AuCuGa2O4 in P-6m2, Ni dopant on a Cu site, 1 of 4 replaced; PBEsol; substitutional energy 0.8 eV
In4N2PAs in P1, S dopant on a N site (site 1 of 2), 1 of 8 replaced; HSE06; substitutional energy -2.6 eV
güggenite (MgCu2O3), N dopant on an O site (4-fold site), 1 of 24 replaced; r²SCAN; substitutional energy 3.8 eV
benitoite-type BaSi4O9, W dopant on a Si site (4-fold site), 1 of 8 replaced; HSE06; substitutional energy 5.2 eV
cobalt distannide in I4/mcm, Ta dopant on a Sn site, 1 of 16 replaced; MACE-MPA-0 (machine-learned potential); substitutional energy 0.5 eV
Fe6CoGe in P4/mmm, Ir dopant on a Co site, 1 of 4 replaced; PBEsol; substitutional energy 0.1 eV
ordered Sn0.375Ge0.625 in Cm, Al dopant on a Sn site (site 3 of 3), 1 of 12 replaced; r²SCAN; substitutional energy -0.1 eV
Ba6Mg7 in R-3m, Pb dopant on a Mg site (3-fold site), 1 of 14 replaced; PBEsol; substitutional energy -1.0 eV
Sr2MnTe2F2 in P-4m2, Cu dopant on a Mn site, 1 of 4 replaced; PBEsol; substitutional energy 0.3 eV
hexagonal tungsten disilicide, Rh dopant on a W site, 1 of 9 replaced; PBEsol; substitutional energy 0.9 eV
ordered Hf4.5Ti0.5In in P4/mmm, Zr dopant on a Hf site (site 2 of 4), 1 of 18 replaced; HSE06; substitutional energy -0.1 eV
magnesium sesquicarbide in C2/m, B dopant on a C site (5-fold site), 1 of 36 replaced; r²SCAN; substitutional energy 1.5 eV